Simulation summary

Nb2AgLaO7 in No. 119 by r2SCAN shifted to the HSE06 gap -> n(0) 2.11, high-frequency dielectric constant 4.44, optical constant n at 589 nm 2.17, birefringence Δn at long wavelengths 0.116, birefringence at 589 nm 0.127, optical absorption edge at 1 μm⁻¹ (direct transitions only) 4.47 eV
CaOBr2 in No. 8 by DFT (r2SCAN) -> calculated minimum direct band gap 2.89 eV
Zn3As2O8 in No. 14 by hybrid DFT (HSE06) -> calculated minimum direct band gap 4.22 eV, calculated band-gap energy (incl. SOC) 4.16 eV
Al4W in No. 8 by DFT (r2SCAN) -> ΔEf -0.15 eV per atom
Rh3NdB2 in No. 191 by DFT (r2SCAN) -> bulk modulus 216 GPa
CaNaCs2F6 in No. 225 by DFT (r2SCAN) -> optical reflectivity R at 450 nm 3 %, optical reflectivity R at 550 nm 2 %, optical reflectivity R at 633 nm 2 %, optical reflectivity R at 650 nm 2 %
SrCu3Ag2 in P6/mmm by DFT (r2SCAN) -> interband ε2 at 0.5 eV 65, interband ε2 at 0.75 eV 39, interband ε2 at 1 eV 25, interband ε2 at 1.25 eV 18, interband ε2 at 1.5 eV 13, interband ε2 at 2 eV 6.3
CeNa2Rb2O4 in No. 12 by DFT (r2SCAN) -> electron effective mass along [010] 15 m0